## α-quartz SiO₂ [P3₂21], Mg atom occupying a Si lattice site paired with the H interstitial, spin state with total moment 0 μB for defect charge +1 and 1 μB for defect charge 0, metastable form of the defect at charge +1
HSE06 + one-dimensional multiphonon theory results
remark: it has rearranged away from the named sites; a lower electronic state was found; one vibration describes it poorly; from an extrapolated curve; other routes probably dominate; such values missed their lab check badly, and real capture can be far faster
direct MPE electron capture cross section at room temperature (initial charge +1): 9e-16 cm²
direct MPE electron capture cross section at 150 K (initial charge +1): 7.2e-16 cm²
direct MPE electron capture cross section at 450 K (initial charge +1): 1.4e-15 cm²
electron trapping coefficient at room temperature via direct multiphonon emission, trap charge state +1 prior to capture: 1.5e-08 cm³/s
local Arrhenius activation energy of the electron-capture cross-section σn at about 300 K, trap charge +1 before capture: 0.02 eV

## tetragonal (P42/nmc) phase of ZrO₂ doped with Ca on 3.12% of cation sites, with 1.56% of the O sites vacant for charge compensation, in-plane lattice fixed to the polar phase's (001) plane at -1% biaxial strain, most stable orientation of this phase, one Zr₃₁CaO₆₃ special quasirandom structure
r²SCAN+rVV10 results
average effective coordination number of Ca: 6.7
average length of bonds to Ca: 2.311 angstrom
average effective coordination number of Zr: 6.6
average length of bonds to Zr: 2.148 angstrom
average effective coordination number of O: 3.4
average length of bonds to O: 2.151 angstrom

## the reaction CH3C(CH2)CHC(CH3)CH2O* → dmpd* + O* on Ru(10-11), dmpd: 2,4-dimethylpentadienyl
rev-vdW-DF2 results
remark: not checked against measurements
reaction energy for separately adsorbed reactants and products: -1.19 eV

## MoCl₅(a) → MoCl₄(a) + Cl(a) on the Mo(110) surface with a preadsorbed chlorine density of 8.0 atoms/nm², supercell area of 1.12 nm²
RPBE//rev-vdW-DF2 results
remark: the barrier may be too high, as the path starts above the reactants' lowest state; the layer rearranges into a higher form than its reference, and a lower one may exist; the barrier may be too low, as DFT didn't follow the whole path; the clean surface's value is doubtful; it binds differently on the clean surface; the top lies below the separated reactants or products
TS energy shift, covered minus clean surface, gas-referenced: 5.46 eV

## amorphous InGaZnO₄ cooled from the melt at 3 K/ps, O atom (bonded to 2 In, 1 Ga and 1 Zn; 3.96 Å from the defect) at an O vacancy holding one H (charge +1; as H on metal; the missing O was bonded to 3 In and 1 Zn; nearest metals Zn at 2.0 Å, In at 2.0 Å, In at 2.7 Å, In at 3.1 Å and Ga at 3.3 Å)
LAK on r²SCAN geometries results
remark: such values missed their lab check; a learned potential made the glass
¹⁷O quadrupolar coupling constant C_Q: 4.32 MHz

## diamond cubic Si [Fd-3m], Te on Si's site, in its lowest form at each charge
HSE results
(+2/+1) charge transition level above the VBM at -1.5% hydrostatic volume change: 0.711 eV
(+2/+1) charge transition level above the VBM at +1.5% hydrostatic volume change: 0.732 eV
ε(+2/+1) − E_VBM at -2% biaxial (001) strain: 0.582 eV
ε(+2/+1) − E_VBM at +2% biaxial (001) strain: 0.541 eV
Fermi level above EV at which the stable charge state changes between +2 and +1, at -1% strain under uniaxial stress along [110]: 0.637 eV
Fermi level above EV at which the stable charge state changes between +2 and +1, at +1% strain under uniaxial stress along [110]: 0.676 eV

## CH3O adsorbed on Rh(111) precovered with 9.9 CO per nm², 1.01 nm² cell
optB88-vdW//rev-vdW-DF2 results
remark: the same calculation in rev-vdW-DF2 missed its lab check on clean surfaces
formation energy E_f with respect to gaseous CH₄, H₂O and H₂: 1.07 eV
shift in adsorption energy vs. the clean surface (positive if weaker): 0.31 eV

## reaction Ta(N(CH3)2)4(NH)* → Ta(HN(CH3)2)(N(CH3)2)3N* on N-terminated ε-TaN(10-11)
r²SCAN+rVV10//rev-vdW-DF2 results
remark: this method puts whole depositions too far uphill
reaction energy for separately adsorbed reactants and products: -0.26 eV